First-principles data

1. (110)-oriented Li$_3$NbO$_4$ surface (space group Pmn2$_1$, #31), 8.5 Å film: mBEEF electron affinity 1.1 eV
2. MnPdS2 (space group R-3m): vdW-DF-C09 net magnetic moment μ 0.5 μB per atom